| Crystal | Space group | System | expt. | Method | Remark | Result |
|---|---|---|---|---|---|---|
| cubic diamond (C) | - | biaxially strained by -1.2% in the (110) plane | unstrained C (diamond, Fd-3m): smallest direct gap = 7.3 eV (Γ25'v to Γ15c) | HSE | - | computed minimum vertical band gap 6.821 eV |
| MoN2 | P-6m2 | at 16 GPa | - | r²SCAN | - | computed minimum vertical band gap 1.444 eV |
| rhombohedral SrPbSe2 | No. 166 | - | - | r²SCAN | - | lowest zone-center optical phonon frequency (negative if imaginary) 49.11 cm⁻¹; average lattice thermal conductivity at 300 K 1.482 W/(m·K); κ_ph(300 K) perpendicular to the c axis 1.485 W/(m·K); c-axis component of the lattice thermal conductivity tensor at 300 K 1.478 W/(m·K); Tr(κ_L)/3 at 300 K with zero isotopic mass variance 1.490 W/(m·K) |
| MgTiZn | P4/nmm | - | - | GGA-PBEsol | without LO-TO splitting | highest-frequency Γ mode without LO–TO splitting 267 cm⁻¹ |